First-principles data

Compound, Space group, Case, Method, E_vac − E_CBM [eV]
gallium aluminum antimonide Ga2AlSb3, #156, "(11-20) surface, 4.4 Å film", DFT (LDA), 3.83
orthorhombic CsPbBr3 (010), #62, 9.1 Å film, DFT (LDA), 2.77